r2SCAN+rVV10 run on P21/c TaON(100) on Fm-3m ZrO2(110) finished: work of interfacial separation = 1.79 J m⁻², d_min (film–substrate) = 1.79 Å, interface dipole potential step ΔV = 0.776 eV
r2SCAN+rVV10 run on Cr (110) on Al₂O₃ (011̄2) (corundum type) (remark: this method failed a lab check: a work of adhesion's change between two substrates) finished: work of separation (WoS) = 1.85 J m⁻², min(W_sep, 2γ_metal) = 1.85 J m⁻², θc = 114 deg; vs experimental value: Cr on Al2O3: work of adhesion = 2.02 J/m² (single crystal, (0001) face, liquid metal)
r2SCAN+rVV10 run on orthorhombic BeAl₂O₄ (101)/hexagonal AlN (112̄0) junction finished: work of interfacial separation = 1.79 J m⁻², d_min (film–substrate) = 1.60 Å, interface dipole potential step ΔV = -0.876 eV
r2SCAN+rVV10 run on Fm-3m CaF2(110) on P-4m2 HgCdTe2(100) [zincblende (110)] finished: work of interfacial separation = 0.251 J m⁻², d_min (film–substrate) = 2.27 Å, interface dipole potential step ΔV = -1.14 eV
r2SCAN+rVV10 run on cubic LaS (100)/orthorhombic NiGe (011) junction finished: work of interfacial separation = 1.67 J m⁻², d_min (film–substrate) = 2.82 Å, contact potential Vc = -2.78 eV
r2SCAN+rVV10 run on tetragonal ZnF₂ (100)/hexagonal GaS (0001) junction finished: work of interfacial separation = 0.251 J m⁻², d_min (film–substrate) = 3.03 Å, interface dipole potential step ΔV = 0.441 eV
r2SCAN+rVV10 run on cubic Ar (111)/orthorhombic K₂S₃ (110) junction finished: work of interfacial separation = 0.0861 J m⁻², d_min (film–substrate) = 3.61 Å, interface dipole potential step ΔV = -0.0539 eV
r2SCAN+rVV10 run on hexagonal InGaO₃ (0001)/cubic K₂PdCl₆ (111) junction finished: work of interfacial separation = 0.365 J m⁻², d_min (film–substrate) = 2.63 Å, interface dipole potential step ΔV = 0.562 eV